According to r2SCAN, SrHfSi3O9 [P-6c2] has a largest electro-optic tensor element rij of 0.89 pm/V, a maximum n³r of 4.11 pm/V and a maximum n³r/ε with ε along the applied field of 0.49 pm/V. According to r2SCAN, monoclinic CsLiSO3·2H2O [Cm] has a largest electro-optic tensor element rij of 3.10 pm/V, a maximum n³r of 11.6 pm/V and a maximum n³r/ε with ε along the applied field of 2.08 pm/V.